| Compound | Space group | Case | Theory | Theoretical smallest direct gap [eV] |
|---|---|---|---|---|
| tetragonal CaAg2O4 | I4_1/a, tetragonal | - | r2SCAN+D3(BJ) | 1.451 |
| layered hexagonal MgMoN2 | - | +1.6% uniaxial deformation along [11-20] | GLLB-SC | 1.866 |
| orthorhombic BaScAgS2Se | Cmcm, orthorhombic | at a pressure of 3 GPa | DD-PBE0 | 2.083 |
| hexagonal Y3CuSnS7 | P6_3, hexagonal | +1% isotropic strain within the (0001) plane | HSE06 | 2.646 |